DFT results

Rh2Pt5 [C2/m], (001) surface, 12.2 Å film | vdW-DF3-opt2 (remark: doubtful: it includes the strain energy of another functional's geometry) | γ_surf 2.47 J/m²
Rh₅Y₄Ca [P4/mmm, No. 123], (101) face, 10.0-Å-thick slab | hybrid DFT (HSE06) (remark: doubtful: it includes the strain energy of another functional's geometry) | γ_surf 1.69 J/m²
SnCsS₃ [P1̄, No. 2], (110) face, 14.4-Å-thick slab | DFT (r2SCAN) | γ_surf 0.18 J/m²
TaRh2Al [P4/mmm], (110) surface, 8.1 Å film | PET-OMAD-S (machine-learned potential) | γ_surf 2.42 J/m²
GaCuY₂ [P4/mmm, No. 123], (110) face, 7.3-Å-thick slab | DFT (PBEsol) | γ_surf 1.17 J/m²
SnAg₄Se₅ [I4/m, No. 87], (001) face, 5.5-Å-thick slab | BEEF-vdW (remark: doubtful: it includes the strain energy of another functional's geometry) | γ_surf 0.26 J/m²
PtSi₂ [Pnnm, No. 58], (001) face, 12.5-Å-thick slab | hybrid DFT (HSE06) (remark: doubtful: it includes the strain energy of another functional's geometry) | γ_surf 1.46 J/m²
Ga₂Y₄N [I4/mmm, No. 139], (001) face, 22.3-Å-thick slab | DFT (LDA) (remark: doubtful: it includes the strain energy of another functional's geometry) | γ_surf 0.82 J/m²
Zr₂MgN [R3m, No. 160], (112̄0) face, 6.5-Å-thick slab | hybrid DFT (HSE06) (remark: doubtful: it includes the strain energy of another functional's geometry) | γ_surf 1.69 J/m²
Ti2PBi [P63/mmc], (11-20) surface, 7.3 Å film | r2SCAN+SOC (remark: doubtful: it includes the strain energy of another functional's geometry) | γ_surf 1.41 J/m²
AuCoHf₂ [P2₁/m, No. 11], (010) face, 4.2-Å-thick slab | hybrid DFT (HSE06) (remark: doubtful: it includes the strain energy of another functional's geometry) | γ_surf 1.89 J/m²
HgLiKF₆ [P312, No. 149], (112̄0) face, 5.4-Å-thick slab | r2SCAN+SOC | γ_surf 0.22 J/m²
α-Po, (311) face, 7.0-Å-thick slab | optPBE-vdW (remark: doubtful: it includes the strain energy of another functional's geometry) | γ_surf 0.36 J/m²
SnInAu₄Sb₂ [I4/mmm, No. 139], (100) face, 11.3-Å-thick slab | DFT (PBEsol) | γ_surf 0.48 J/m²
TiHf₃P₄ [P3m1, No. 156], (112̄0) face, 7.2-Å-thick slab | DFT (PBEsol) | γ_surf 1.92 J/m²
Ge₅S₂Se₂Te [Cm, No. 8], (010) face, 7.8-Å-thick slab | SG4 (remark: doubtful: it includes the strain energy of another functional's geometry) | γ_surf 0.29 J/m²